Computed values

PBE0 gives rock-salt PbTe in Fm-3m (-1.2% uniaxial strain along [001]) a calculated smallest direct gap of 1.666 eV. In experiments on unstrained PbTe (rocksalt, Fm-3m), the smallest direct gap is 0.32 eV (300 K).
EAM (force field) gives Co2FeNi in No. 123 ((001) biaxial strain, ε = +1.2%) an energy relative to the unstrained cell of 0.802 meV/atom and a mean in-plane stress, positive in tension of 0.882 GPa.
DFT (PBE) gives C2SiTi in No. 186 (+2% equibiaxial strain in (0001), other strain components zero) (remark: without LO-TO splitting) a top optical phonon of 753 cm-1.
WC predicts that LiPd in No. 187 has an elastic Debye temperature of 323.1 K.